First-principles data

Q: What does DFT (r2SCAN) give for Zr5FeBi3 (P-62m)?
A: The bulk modulus is 106 GPa.

Q: What does r2SCAN+rVV10 give for NaAg2SnCl8 (P2/m, no. 10)?
A: The energy above hull is 41 meV/atom, the cohesive energy is 2.88 eV/atom, the density is 3.60 g/cm³ and the formation energy with spin-orbit coupling is -1.095 eV/atom.

Q: What does r2SCAN+rVV10 give for Sr2SiSe2S2 (P21/m)?
A: The mean Bader basin volume (Sr) is 19.5 Å³, the mean Bader basin volume (Si) is 6.5 Å³, the mean Bader basin volume (Se) is 33.8 Å³ and the mean Bader basin volume (S) is 34.5 Å³.

Q: What does DFT (r2SCAN) give for ScGa3N4 (Cm, no. 8)?
A: The distance to the next valence band is 0.00 eV.